DFT results

Ta3W2Mo3 (010) (space group Immm), film 9.0 angstroms in thickness; r²SCAN+SOC (remark: doubtful); DOS within ~0.2 eV of EF: 0.576 states/eV per atom
TaSiP (100) (space group P4/nmm), film 10.2 angstroms in thickness; r²SCAN+SOC; DOS within ~0.2 eV of EF: 0.313 states/eV per atom
ordered Mg0.8Zn0.2In (101) (space group P4/mmm), film 9.4 angstroms in thickness; DFT-PBEsol; DOS within ~0.2 eV of EF: 0.386 states/eV per atom
FeIr3Zn2 (010) (space group Cmmm), film 19.0 angstroms in thickness; DFT-r2SCAN; DOS within ~0.2 eV of EF: 0.531 states/eV per atom; spin polarization around the Fermi energy: 2.21 %; maximum local spin moment: 3.404 μ_B
orthorhombic PtSi (space group Pnma), (110) surface, 7.6 Å film; WC; DOS within ~0.2 eV of EF: 0.344 states/eV per atom
BaMgZn2Ga2 (space group P-3m1), (11-20) surface, 6.6 Å film; DFT-PBEsol; DOS within ~0.2 eV of EF: 0.386 states/eV per atom
WRu5 (10-10) (space group P-62m), film 12.2 angstroms in thickness; DFT-PBEsol; DOS within ~0.2 eV of EF: 1.110 states/eV per atom
TaCuZn2 (110) (space group P4mm), film 7.9 angstroms in thickness; vdW-DF-cx; DOS within ~0.2 eV of EF: 0.564 states/eV per atom